Calculated properties

Q: What does r²SCAN+SOC give for a neutral H interstitial in Cd2BiAsO6 [Cmc21] (40-atom cell, from the pure elements) (remark: doubtful: it includes the strain energy of another functional's geometry)?
A: The defect formation energy is 1.22 eV.

Q: What does SevenNet-0 (machine-learned potential) give for a neutral W vacancy (V(W)) (site 3 of 4) in W2Se3Te [P3m1, #156] (36-atom cell, from the pure elements) (remark: doubtful: it includes the strain energy of another functional's geometry)?
A: The defect formation energy is 1.59 eV.

Task: estimate the r²SCAN result for a neutral Hf-on-Pd antisite (site 2 of 4) in Hf2Pd9Bi [P4/mmm] (24-atom cell).
Answer: mean outward shift of the defect site's first shell of neighbours 0.051 Å and largest shift of a host atom 0.190 Å

Task: estimate the HSE06 result for the (10-10) surface of FePt2 [P-62m] (19.1 Å film).
Answer: work function 4.92 eV